Calculated properties

[r2SCAN] BaHf2CuAs4 (Cmcm): mean Bader charge (Ba) = 1.33 e, mean Bader charge (Hf) = 1.85 e, mean Bader charge (Cu) = 0.15 e, mean Bader charge (As) = -1.30 e
[r2SCAN] Sr3Os2O9 (R-3m): formation energy = -2.13 eV per atom
[r2SCAN] YTiRuSi2 (I-4m2): reflectance (450 nm) = 48 %, reflectance (550 nm) = 52 %, reflectance (633 nm) = 53 %, reflectance (650 nm) = 53 %
[r²SCAN + spin-orbit coupling] AgBiP2O7 (P21/c): valence spin splitting = 0.00 meV, valence spin splitting coefficient α = 0.00 eV Å, conduction spin splitting = 0.00 meV, conduction spin splitting coefficient α = 0.00 eV Å
[r2SCAN] Mg2TiGa (P4/mmm): interband ε2 (3 eV) = 12, interband ε2 (5 eV) = 11
[r²SCAN+rVV10] B1 CsH: elastic constant (C11) = 28.7 GPa, elastic constant (C12) = 1.5 GPa, elastic constant (C44) = 4.1 GPa
[r²SCAN+rVV10] Cs2RbGaBi2 (Ibam): distance to the next valence band = 0.05 eV
[HSE06] C20H24N8O6S6 (P-1): theoretical band gap = 0.84 eV
[r2SCAN] Hf4SnC2Bi (P-6m2): plasma frequency = 5.43 eV, rms Fermi velocity = 7.35 ×10⁵ m/s, resistivity times mean free path = 12.5 ×10⁻¹⁶ Ω m², lowest plasma frequency = 2.47 eV, highest plasma frequency = 6.42 eV, resistivity times mean free path along best axis = 9.01 ×10⁻¹⁶ Ω m²
[r2SCAN] LiEu2RuO6 (P21/c): hole mass (along b) = 2.7 m_e, hole mass (at 5° from c) = 3.7 m_e, hole mass (at 5° from the normal to the bc plane) = 8.9 m_e
[r2SCAN] PbCd2NpO6 (R3): distance to the next valence band of its spin = 0.01 eV
[r2SCAN] Sc3NiPd2 (P4/mmm): shear modulus = 43.3 GPa, Young's modulus = 116 GPa, Poisson ratio = 0.34, density = 6.57 g/cm³, hydrostatic bulk modulus = 119 GPa, universal anisotropy index = 0.03
[r²SCAN+rVV10 shifted to the HSE06 gap] KLiHg2Cl6 (R-3): refractive index at 589 nm (across c) = 1.85, refractive index at 589 nm (along c) = 1.79
[r²SCAN+rVV10] K2Cu2MgCl6 (C2/m): electron density of states mass = 0.53 m_e, effective density of conduction states at 300 K = 9.6e+18 per cm³, distance to the next conduction band = 1.38 eV, hole mass = 3.2 m_e, hole density of states mass = 5.3 m_e, effective density of valence states at 300 K = 3e+20 per cm³
[r2SCAN] γ-SnF2 (P41212), 119Sn Mössbauer spectrum: isomer shift against CaSnO3 or SnO2 (Sn) = 3.50 mm/s, quadrupole splitting (Sn) = 1.84 mm/s, field gradient Vzz (Sn) = -22.1 ×10²¹ V/m², field gradient's asymmetry (Sn) = 0.17
[r²SCAN+rVV10] Ca4ScTe5 (I4/mmm): states at Fermi level with spin-orbit coupling = 0.26 per eV per atom